First-principles data

1. TaWPt₆ (P6̄m2, No. 187): PET-OMat-S (machine-learned potential) bulk modulus 260 GPa
2. CdZn₂In₂O₆ (R3m, No. 160), under an applied pressure of 10 GPa: N12 volume 12.6 Å³ per atom